DFT results

## B lattice diffusion in face-centred cubic Ir
GGA-PBEsol results
remark: the same calculation in r2SCAN missed its lab check
energy of the substitutional B above the most stable state of B there: 0.79 eV
energy of the interstitial B above the most stable state of B there: 0.00 eV